Simulation summary

| crystal | symmetry | case | method | result | experiment |
|---|---|---|---|---|---|
| Cs3In2Sb2 (cesium indium antimonide) | Immm | - | r2SCAN+rVV10 | calculated band gap E_g 0.00 eV | - |
| Nb3Bi | Pm-3n | - | r2SCAN+rVV10 | principal plasma energy ratio ħω_p,mid/ħω_p,max 1; solar absorptivity of a planar surface 40 %; luminous transmittance in daylight (10 nm film) 14 %; negative of the ratio of the real to the imaginary part of the permittivity at 633 nm 0.00; reflectivity at 633 nm 57 %; polarization-dependent reflectance difference (633 nm) 0 points | - |
| chalcopyrite BeGeP2 | - | - | HSE06 | calculated direct gap E_g^dir 1.90 eV; calculated band gap in the presence of spin-orbit coupling 1.56 eV; crystal density 3.43 g cm⁻³; signed distance to the hull of all other phases (positive above) -39 meV per atom | - |
| Be2Si2Sb3P | C2 | - | TASK | excess of the minimum direct energy gap over E_g (DFT, TASK functional) 0.22 eV | - |
| SrGeSe2 | Pmc21 | - | r2SCAN's bands fitted to HSE06's (with spin-orbit coupling) | HSE06+SOC band gap of the bands used 1.09 eV | - |
| YHfN2 (yttrium hafnium nitride) | R-3m | - | r2SCAN, with independent particles | extinction coefficient κ of the film at a wavelength of 365 nm 0.54; n_film(365 nm) 2.18 | - |
| Tb2Mg | I4/mmm | (103) surface | r2SCAN | electron work function 3.48 eV | - |
| CaPtF6 | R-3 | - | r2SCAN+rVV10 | crystal density 5.21 g cm⁻³; signed distance to the hull of all other phases (positive above) -84 meV per atom; cohesion energy 4.31 eV/atom | density 4.86 g/cm³ (LiSbF6 type, powder) |